Simulation summary

## Ga3AlSiO8 [Cm], F dopant on an O site (site 2 of 8), 1/16 substitution
AM05 results
remark: doubtful: it includes the strain energy of another functional's geometry
substitution energy E_sub: 1.46 eV

## KBe4As3 [P4/mmm], neutral K vacancy, 32-atom cell
DFT-HSE06 results
calculated largest spacing between adjacent energy levels near the Fermi level: 1.008 eV
calculated E_LUMO − E_HOMO: 0.000 eV

## hexagonal SrNiO3 [P6_3/mmc]
PBEsol+U results
volume: 11.4 Å³/atom

## ordered Sn0.25Si0.25Ge0.5 [Pmm2]
DFT-r2SCAN results
a-axis lattice constant: 4.120 Å
b: 8.262 Å
unit cell dimension c: 11.68 Å

## RhCoZnAl [F-43m]
DFT-PBEsol results
bulk modulus K: 198 GPa

## CoNi3Al3 [Imm2], (100) surface plane, 6.6 Å thick film
DFT-HSE06 results
spin polarization near EF: -3.39 %
largest local spin magnetic moment μ_spin: 1.994 μB

## Cd2HgTe3 [Imm2]
DFT-PBEsol results
volume: 34.3 Å³/atom

## CeRu4Sn6 [I-42m], (001) surface, 14.6 Å film
DFT-PBEsol results
workfunction: 4.71 eV

## ordered Hf0.5Ti0.5As0.5P0.5 [P-6m2]
DFT (LDA) results
mean density of states in a window of roughly ±0.4 eV centred on EF: 0.354 states/eV per atom

## Ti4Mo [P2_1/m], (010) surface plane, 6.5 Å thick film
DFT-HSE06 results
workfunction: 4.33 eV

## ordered Mg0.5Hg0.5Te0.75Se0.25 [Pm]
DFT-r2SCAN results
enthalpy of formation: -0.68 eV/atom

## K3Au3As2 [R-3m]
LAK results
volume: 29.6 Å³/atom

## Pb4SnSe4Te [Cm], (010) surface, 4.3 Å film
DFT-PBEsol results
electron affinity (EA): 3.38 eV

## Pd12Ag3Cu [P4/mmm], neutral Pd antisite on the Ag site (site 1 of 2), 32-atom cell, μi = μi(pure element)
DFT-PBEsol results
defect formation enthalpy ΔHf: 0.10 eV

## Co2AgSn4 [R-3m], (10-11) surface plane, 3.6 Å thick film
DFT-HSE06 results
remark: doubtful
mean density of states in a window of roughly ±0.2 eV centred on EF: 0.444 states/eV per atom

## Mo2AsS2 [P21/m], (110) surface, 11.2 Å film
DFT-r2SCAN results
nearest-neighbor distance averaged over all atoms: 2.335 Å
extent of the slab's atomic coordinates along the surface normal: 10.47 Å
shortest interatomic distance: 2.193 Å

## YPtAg [Cmcm], (010) surface plane, 19.0 Å thick film
DFT-r2SCAN results
surface energy γ: 1.57 J/m^2

## Hg8Zn4Se6Te3S3 [Cm]
Stillinger-Weber (force field) results
VRH shear modulus G: 20.73 GPa
VRH Young's modulus: 55.62 GPa
highest phonon frequency at q = 0 for the cell used in the calculation: 400.1 1/cm
enthalpy of mixing ΔH_mix from the P3m1 end members Hg4Zn2Se3Te3 and Hg4Zn2Se3S3: 2.613 meV/atom
ν_VRH: 0.342
isotropic aggregate VP: 3.433 km/s

## ScZrN2 [R-3m], O dopant on a N site, 1/14 substitution
r²SCAN+D3(BJ)-ATM results
mean density of states in a window of roughly ±0.4 eV centred on EF: 0.237 states/eV per atom

## BaVS3, (110)-oriented film, approx. thickness 11 Å, O instead of the outermost S
DFT-HSE06 results
remark: doubtful
calculated band gap: 1.05 eV

## Hf2NbGa [P4/mmm]
DFT-HSE06 results
mean density of states in a window of roughly ±0.2 eV centred on EF: 0.795 states/eV per atom
average vF: 4.458 10⁵ m/s

## In3Al2P4As [Imm2]
PET-MAD-S 1.6 (machine-learned potential) results
bulk modulus K: 68 GPa

## MgIn2 [C2/c], Cd dopant on a Mg site, 1/8 substitution
DFT-PBEsol results
mean density of states in a window of roughly ±0.4 eV centred on EF: 0.401 states/eV per atom

## La6CoSn2 [P-62m]
optB88-vdW results
mean density of states in a window of roughly ±0.4 eV centred on EF: 1.221 states/eV per atom

## Nb6Mo [C2/m]
optB88-vdW results
mean density of states in a window of roughly ±0.2 eV centred on EF: 1.257 states/eV per atom

## ScNi2Al2 [P4/nmm], Ta dopant on a Sc site, 1/8 substitution
DFT-PBEsol results
mean density of states in a window of roughly ±0.4 eV centred on EF: 0.663 states/eV per atom

## In6GaP7 [Imm2], Pb substituting for In (site 3 of 3), 1 in 12
DFT-HSE06 results
calculated largest spacing between adjacent energy levels near the Fermi level: 0.801 eV
calculated E_LUMO − E_HOMO: 0.000 eV

## Ti2SbS [R3m], Ge substituting for Sb, 1 in 16
DFT-r2SCAN results
mean density of states in a window of roughly ±0.4 eV centred on EF: 0.651 states/eV per atom

## TaNiGe [Pnma], (010) surface plane, 5.6 Å thick film
DFT-HSE06 results
remark: doubtful: it includes the strain energy of another functional's geometry
surface energy γ: 2.56 J/m^2

## Hf2As [P-62m], (10-10) surface plane, 6.2 Å thick film
TASK results
workfunction: 3.39 eV

## Au2In [I4/mcm], (101) surface plane, 6.8 Å thick film
DFT (LDA) results
remark: doubtful: it includes the strain energy of another functional's geometry
surface energy γ: 1.01 J/m^2

## ω-WB2, vanadium dopant on a W site, 1/16 substitution
DFT-PBEsol results
substitution energy E_sub: -1.25 eV